First-principles data

β-Si3N4(0001) with 6.0 NH2 and 6.0 NH per nm², reaction N-SiH2I* + H → N-SiH2* + HI (ligand's removal by a hydrogen atom; following N-H* + SiH2I2 → N-SiH2I* + HI; the grafted Si is bonded to one NH of the surface), 1.50 nm² cell
functional: transition-state theory on HSE06-D3(BJ)//r2SCAN+rVV10
remark: not checked against measurements; the products lie above the transition state; the saddle may be that of another motion
log10(r/s⁻¹) per free site from the gas at 1 Torr and 100 °C: 3.8
log10(r/s⁻¹) per free site from the gas at 1 Torr and 200 °C: 4.3
log10(r/s⁻¹) per free site from the gas at 1 Torr and 300 °C: 4.7
log10(r/s⁻¹) per free site from the gas at 1 Torr and 400 °C: 4.9

amorphous phase of InGaZnO4 (3 K/ps quench), O atom (neighbours Zn at 1.99 Å (which has 4 O), In at 2.17 Å (6 O), In at 2.25 Å (6 O), In at 2.27 Å (6 O); 2.47 Å from the defect) at interstitial H (charge 0; as H on metal; nearest metals Zn at 1.8 Å, Zn at 1.9 Å, In at 2.5 Å, Ga at 2.8 Å and Zn at 3.4 Å)
functional: LAK on r2SCAN geometries
remark: a learned potential made the glass; the structure isn't a minimum in HSE06; this form is never the stable one in HSE06
oxygen-17 isotropic hyperfine coupling (HFC): -27.5 MHz
principal ¹⁷O hyperfine coupling constant of smallest magnitude: -14.3 MHz
¹⁷O hyperfine tensor eigenvalue of second-largest magnitude: -14.6 MHz
largest-magnitude principal value of the ¹⁷O hyperfine tensor: -53.7 MHz

isolated neutral Se–Cs atom pair, lowest-lying state found, measured from the free-atom dissociation limit
functional: scalar-relativistic CCSD(T)
remark: not checked against measurements
potential energy of interaction with the atoms 0.7 Å apart: 922.6 eV
potential energy of interaction with the atoms 0.8 Å apart: 561.3 eV
potential energy of interaction with the atoms 0.9 Å apart: 353.1 eV
potential energy of interaction with the atoms 1 Å apart: 231.9 eV
potential energy of interaction with the atoms 1.1 Å apart: 157.2 eV
potential energy of interaction with the atoms 1.2 Å apart: 108.1 eV

the second intermediate in the aqueous cleavage of the Si-O bond of Si(OSiH3)2(CH3)-OSiH3 (a cluster model of a low-k organosilicate) by HF with HCl, 3 further explicit waters, etchant at 1 mol/L, its parts already together, associative path; at this point: adduct
functional: ωB97M-V/SMD//B3LYP-D4
Si–O(leaving group) Wiberg bond index: 0.30
IAO atomic charge at the Si centre: 1.82 e
leaving O atom charge (IAO): -0.85 e
Si-F WBO (newly formed bond): 0.52

isolated neutral He–Ag atom pair, lowest-energy electronic solution found, head-on encounter, energy as E_CM
functional: scalar-relativistic MP2
remark: not checked against measurements
internuclear separation at closest approach for E = 1000 eV: 0.2754 Å
internuclear separation at closest approach for E = 3000 eV: 0.1552 Å

In-Ga-Zn oxide (amorphous, 1:3:2 metal atomic ratio), Zn atom (bonded to 4 O; 3.89 Å from the defect) at an O vacancy holding one H (charge -1; as H on metal; the missing O was bonded to 1 In, 1 Ga and 1 Zn; nearest metals Zn at 1.5 Å, Ga at 1.6 Å, In at 2.4 Å, Ga at 3.1 Å and Zn at 3.3 Å)
functional: r2SCAN
remark: not checked against measurements; a learned potential made the glass; the structure isn't a minimum in HSE06; metals trap two of the electrons, and in HSE06 such forms are almost never as stable as charge +1; without the cell's charged background, about 0.2 eV higher per unit of positive charge; with the core hole its sign may differ
initial-state Zn 1s binding energy relative to the average for zinc in the defect-free film: 0.14 eV
Zn 1s binding energy shift without final-state effects, relative to the same atom in the absence of the defect: -0.09 eV

4H-SiC [P63mc], Se on C's site, 4H polytype, hexagonal (h) C site, neutral, averaged over directions
functional: PBEsol (partly with r2SCAN force constants) + T-matrix and Boltzmann transport
remark: the same calculation in r2SCAN missed its lab check; rough, as it's largely extrapolated to long waves; from a small supercell, whose images affect the defect strongly
κ_L at 300 K with 1 × 10²¹ defects/cm³: 58.5 W m⁻¹ K⁻¹

amorphous In-Ga mixed oxide with a molar In-to-Ga ratio of 1:1, O atom (bonded to 2 In and 1 Ga; 1.73 Å from the defect) at interstitial H (charge +1; as a hydroxyl; nearest metals In at 2.7 Å, Ga at 2.7 Å, In at 2.7 Å, Ga at 2.8 Å and In at 2.9 Å)
functional: LAK on r2SCAN geometries
remark: such values missed their lab check; a learned potential made the glass; includes a lasting rearrangement of the glass
¹⁷O NMR quadrupolar coupling parameter C_Q: 4.19 MHz